1. NO3Br (bromine nitrate) (space group P2_12_12_1, No. 19): HSE06+D3 (remark: with a line 80% as strong at 245 cm⁻¹) HSE06 Raman shift of the most intense line above 50 cm⁻¹ 365 1/cm